First-principles data

Task: estimate the harmonic transition-state theory on rev-vdW-DF2 result for the reaction Hf(N(CH3)2)3Cp(NH)* → Hf(HN(CH3)2)(N(CH3)2)2CpN* on Hf/N-terminated HfN(100) (remark: this method missed its lab check on barriers).
Answer: log10 of the forward rate constant in s⁻¹ (200 °C) -14.4, log10 of the forward rate constant in s⁻¹ (300 °C) -9.4, log10 of the forward rate constant in s⁻¹ (400 °C) -5.9 and log10 of the backward rate constant in s⁻¹ (300 °C) -2.1